mBEEF run on ordered Ba2CaSn0.5Ge0.5Te4 (space group C2/m) (remark: doubtful) finished: hole mass (harmonic mean over directions) = 0.825 m_e
hybrid DFT (HSE06) run on SrScPt2Ga2 (space group P-3m1), (11-20) surface, 8.8 Å film finished: density of states within about 0.2 eV of the Fermi level = 0.464 states/eV per atom